With DFT-PBEsol, we obtain for LiCs3BrICl2 [P4/mmm] a mean electron effective mass of 0.50 electron masses.

With DFT-PBE, we obtain for Cr4Al13Ge4 [F-43m] a largest spin moment on one atom of 0.450 μB.

With PBE+D3(BJ), we obtain for AuInBr4 [C2/m] a lattice constant a of 12.56 Å, a lattice constant b of 3.974 Å, a lattice constant c of 7.166 Å, a density of 5.941 g/cm³, a mean distance to the nearest neighbour of 2.723 Å and a β of the conventional cell of 99.41 °.

With DFT-PBEsol, we obtain for NbTiSe4 [Cmmm] a density of states at the Fermi level of 0.515 states/eV per atom.